Simulation summary

HSE06 on r²SCAN geometries predicts that an O atom (neighbours Zn at 1.96 Å (which has 4 O), Zn at 1.98 Å (4 O), In at 2.05 Å (4 O); 2.93 Å from the defect) at an O vacancy (charge +2; the missing O was bonded to 1 In and 2 Zn; nearest metals Zn at 1.9 Å, Zn at 2.3 Å, In at 2.4 Å, Zn at 3.3 Å and In at 3.3 Å) in amorphous InGaZnO4 (cooled at 270 K/ps) (remark: such values missed their lab check; a learned potential made the glass; the sign means little, as η is near 1) has a quadrupole coupling C_Q of ¹⁷O of 4.25 MHz and a field-gradient asymmetry η of 0.92.